Computed values

| Crystal | Space group | System | Theory | IP [eV] |
|---|---|---|---|---|
| monoclinic HfO2 | P21/c | (001) surface, 5.2 Å film | AM05 | 6.95 |